When the (001) surface of C49 TiSi2 (space group Cmcm) (7.2 Å film) is calculated with PET-OMAD-S (machine-learned potential), the surface energy per unit area is 1.86 J m-2.

Experiment gives bulk SnO2 (phase not stated) a band gap of 3.6 eV (bulk, approximate). When the (0001) surface of SnO2 (space group P3121) (10.4 Å film) is calculated with PBE0@PBE, the calculated energy band gap is 4.07 eV.

When LiAg2 (space group #10) is calculated with PBE+D3, the mean atomic volume is 15.7 Å³ per atom.

When the MnPtSb(110) surface (space group #216) (6.6 Å film) is calculated with r2SCAN+rVV10 (remark: doubtful: it includes the strain energy of another functional's geometry), the surface energy per unit area is 1.33 J m-2.

We ran DFT-PBE on CoNiSi4 (space group Pmmn) and found that its N(E) within ~0.4 eV of EF is 0.204 states/eV per atom.

We ran r2SCAN+SOC on the (111) surface of AuSn2 (space group Fm-3m) (3.9 Å film) (remark: doubtful: it includes the strain energy of another functional's geometry) and found that its surface energy per unit area is 0.36 J m-2.

When a sheet of VOCl (space group #59) (1 layer) is calculated with r2SCAN+D3(BJ), the E_vac − E_CBM is 5.54 eV.

When Fe2GaAs (space group #4) is calculated with DFT (LDA), the mean atomic volume is 11.8 Å³ per atom.